Simulation summary

compound  space group  theory  result
SnPt₆Y  P4/mmm  r²SCAN  principal component of the electric field gradient at the yttrium site 0.81 ×10²¹ V/m²; electric field gradient asymmetry η at the yttrium nucleus 0.00; principal component of the electric field gradient at the tin site -0.92 ×10²¹ V/m²; electric field gradient asymmetry η at the tin nucleus 0.00
Sr(OH)2·H2O  Pmc21  r2SCAN+rVV10  elastic stiffness constant C44 15.5 GPa; elastic stiffness constant C55 27.0 GPa; elastic stiffness constant C66 29.9 GPa
Y2PdPt9  P4/mmm  r²SCAN  reflectivity for light of wavelength 450 nm 57 %; reflectivity for light of wavelength 550 nm 57 %; reflectivity for light of wavelength 633 nm 54 %; reflectivity for light of wavelength 650 nm 54 %
ZnAg₅  P6̄2m  r²SCAN  (ρλ)_max (worst transport axis) 10.2 ×10⁻¹⁶ Ω m²
Tl₂Cu(SO₄)₂·6H₂O  P2₁/c  r2SCAN+U  saturation magnetization 0.035 T
RhNa₂KF₈  P2/m  r²SCAN  local magnetic moment on Rh 0.72 μB
NpCaCl₆  C2/m  r2SCAN+rVV10  VB1–VB2 splitting in the spin channel of the VBM 0.00 eV
C₁₉H₁₅NO₄  P1̄  r2SCAN+rVV10  conduction-band effective mass 4.10 m_0
CdSrNa₂As₂  Pmc2₁  r2SCAN+rVV10  DOS effective mass md* of the conduction band 0.088 m_0; effective conduction band density of states (300 K) 6.5e+17 cm^-3; CB1–CB2 separation 0.86 eV; mh* 0.56 m_0; valence-band density-of-states effective mass 1.5 m_0; effective density of states in the valence band at room temperature 4.6e+19 cm^-3
SnEuI₄  P2/m  HSE  theoretical band gap Eg 2.56 eV
PdKCl₃  C2/m  HSE  theoretical band gap Eg 3.07 eV
ScRb₃O₃  C2/m  r²SCAN  average Bader volume per Rb atom 26.7 Å³; average Bader volume per Sc atom 10.3 Å³; average Bader volume per O atom 20.6 Å³